First-principles data

amorphous In-Ga-O with In:Ga = 1:5, Ga atom (bonded to 4 O; 3.61 Å from the defect) at an O vacancy holding two H (charge +2; as one H on metal and a hydroxyl; the missing O was bonded to 1 In and 2 Ga; nearest metals Ga at 1.8 Å, Ga at 1.9 Å, In at 2.5 Å, Ga at 3.2 Å and Ga at 3.6 Å) by r²SCAN (remark: not checked against measurements; a learned potential made the glass; without the cell's charged background, about 0.2 eV higher per unit of positive charge; with the core hole its sign may differ) => Ga 1s XPS binding energy shift (initial-state approximation) referenced to the mean of all Ga sites in the defect-free film 0.19 eV, initial-state Ga 1s core-level binding energy shift relative to the same atom in the defect-free structure 0.23 eV
amorphous In-Ga-Zn oxide (In:Ga:Zn = 5:1:3), Zn atom (bonded to 4 O; 3.76 Å from the defect) at an O vacancy holding one H (charge +1; as H on metal; the missing O was bonded to 4 In; nearest metals In at 2.0 Å, In at 2.0 Å, In at 2.3 Å, In at 3.6 Å and In at 3.6 Å) by LAK on r²SCAN geometries (remark: such values missed their lab check; a learned potential made the glass; the sign means little, as η is near 1) => C_Q(⁶⁷Zn) 19.5 MHz
zinc-blende SiGe (F-43m), Tc on Si's site, an ordered alloy, charge 0, spin 1/2, about D2d symmetry by DD-PBE0 on HSE06 geometries => combined contribution of all germanium atoms to the net spin magnetisation -0.04 electrons, combined contribution of all silicon atoms to the net spin magnetisation 0.09 electrons, combined contribution of all technetium atoms to the net spin magnetisation 0.95 electrons
HfO2 (Pca21), N on O's site, on the O site with 4 Hf neighbours at a mean 2.18 Å, net spin 0 μB at charge +7 and 1 μB at charge +6 by DD-r²SCAN (remark: it has rearranged away from the named sites; one charge is never the lowest (negative U); an unsure charge correction; a lower structure may be missing) => ε(7+/6+) − E_v 1.60 eV, E_c − ε(7+/6+) 5.28 eV
α-aluminum(III) oxide, aluminum-site sodium, net spin 2 μB at charge +2 and 3 μB at charge +1, in a metastable form at charge +1 by r²SCAN (remark: the spin is unsure; a lower electronic state was found; one charge would lose its carrier to a band; such values missed their lab check) => E_rel (q = +1, from the q = +2 geometry) 4.44 eV
SiH₂N(CH₃)₂–H bond-breaking step SiH₃N(CH₃)₂* → SiH₂N(CH₃)₂* + H* on Si-terminated TaSi₂(101̄2) with 7.9 CH₃ nm⁻² preadsorbed, 1.53 nm² cell by optB88-vdW//rev-vdW-DF2 (remark: the same calculation in rev-vdW-DF2 missed its lab check on clean surfaces' barriers; the surface itself rearranges; an adsorbed state may be short-lived; it may split as it lands; the layer has a lower arrangement that the search missed) => forward barrier E_a,fwd, referenced to the adsorbed reactant 1.07 eV
normal spinel magnesium aluminium oxide, magnesium-site iridium by r²SCAN with HSE06 band edges => zero-phonon transition energy for electron capture by the q = +1 defect 4.05 eV, relaxation energy for electron capture in charge state +1 1.22 eV, mean phonon energy of the q → q − 1 electron-capture transition with q = +1 79 meV, Huang–Rhys factor S (lower bound, electron capture, q = +1) 15.5, classical electron capture barrier for charge state +1 1.64 eV, photoluminescence linewidth at 300 K for recombination of a conduction-band electron with the defect in charge state +1 0.76 eV
Mn-doped SiGe (F-43m, 3.7×10²⁰ cm⁻³, 1.56% of Ge sites substituted), ordered alloy, periodic array of neutral dopants, at the undoped r2SCAN lattice, no spin-orbit coupling by LAK on r²SCAN geometries (remark: not checked against measurements; its carriers are neither clearly free nor bound) => total magnetization per dopant atom 3 μ_B, local magnetic moment of Mn 3.58 μ_B, local magnetic moment on the neighbors of Mn -0.34 μ_B
transition state of the gas-phase oxidative addition Cu(acac) + NH3 → CuH(acac)(NH2), triplet path; acac: acetylacetonate by ωB97X-D3(BJ) => length of the N-H bond being cleaved 1.38 Å, breaking-bond N-H MBO 0.18, incipient Cu–N bond distance 1.93 Å, forming-bond Cu-N Mayer BO 0.52, incipient Cu–H bond distance 1.97 Å, forming-bond Cu-H Mayer BO 0.65
3C-SiC (F-43m), Mg on Si's site, net spin 3 μB at charge +1 and 2 μB at charge 0 by DD-r²SCAN (remark: from an extrapolated curve; such barriers missed their lab check, and real ones can be far lower) => ΔE_b for electron capture, q = +1 (classical, from potential energy curves along the configuration coordinate) 1.65 eV, classical barrier for hole capture at charge state 0 (configuration-coordinate diagram) 0.07 eV
gallium mononitride (GaN), beryllium-vacancy pair (Be_Ga–V_Ga), net spin 2 μB at charge 0 and 3 μB at charge -1 by r²SCAN (remark: the same atoms are lower as another defect; may be a broken-symmetry spin state; the spin is unsure; such values missed their lab check) => photoluminescence linewidth at 0 K for recombination of a conduction-band electron with the defect in charge state 0 0.32 eV
Si(100)-(2×1)-H phase with all dimers doubly occupied as H–Si–Si–H, band of the symmetric C-H stretch of CH2 bonded to C and N (3 modes per cell) at the reacting site after the step Si-H* + Hf(NEt2)4 → Si-Hf(NEt2)3* + HNEt2, 1.2 nm² cell by rev-vdW-DF2 (remark: not checked against measurements; the product may have lower forms) => absolute IR intensity A per cell (E-field perpendicular to the surface) 12 km/mol
amorphous-phase InGaZnO₄, In atom (bonded to 5 O; 3.78 Å from the defect) at an O vacancy holding one H (charge -1; as H on metal; the missing O was bonded to 1 In and 2 Ga; nearest metals Ga at 1.7 Å, Ga at 1.8 Å, In at 2.4 Å, Zn at 2.8 Å and Zn at 3.2 Å) by HSE06 on r²SCAN geometries (remark: such values missed their lab check, which had only other elements; a learned potential made the glass; metals trap two of the electrons, and in HSE06 such forms are almost never as stable as charge +1) => QCC C_Q for In-115 232 MHz
bare Co(0001), N atom (bonded to 3 H, and to Co of the surface) of intact adsorbed NH3, coverage 1.19 per nm² by r²SCAN+rVV10 => internuclear distance of the nitrogen-hydrogen bond 1.02 Å, r(N_ads–Co_surf) 2.09 Å, z − z(top heavy atom of the adsorbate-free surface) 2.3 Å
aluminium nitride (AlN) (P6₃mc, no. 186), interstitial C at the ⟨a+c⟩ mixed TD, Burgers vector 1/3⟨11-23⟩, line along [0001], glide plane (1-100), lowest core structure found, one defect per 10.0 Å of line by r²SCAN => C nearest-neighbour distance at the dislocation core (q = 0) 1.56 Å, Loewdin partial charge of the carbon atom at the dislocation core, for overall defect charge 0 -0.41 e, separation between the most favourable binding site and the centre of the dislocation core in charge state 0 3.0 Å, ΔV/V (Voronoi) of its most favorable site in the clean core (q = 0) -0.8 %
gaseous Ni(acac)I, acac: acetylacetonate by ωB97M-V//ωB97X-D3(BJ) (remark: the singlet is spin-contaminated, so the true gap may be twice this) => spin-state splitting (singlet minus triplet) 40.9 kJ/mol